Calculated properties

DFT (r2SCAN) predicts that an O atom (bonded to 2 Ga and 1 Zn at 1.82 to 1.96 Å) in amorphous InGaZnO<sub>4</sub> with a low mass density of 5.24 g cm⁻³ (melt-quench model no. 4, without defects) (remark: such values missed their lab check; a learned potential made the glass) has a NQCC C_Q for ¹⁷O of 4.27 MHz and a quadrupolar asymmetry of 0.56.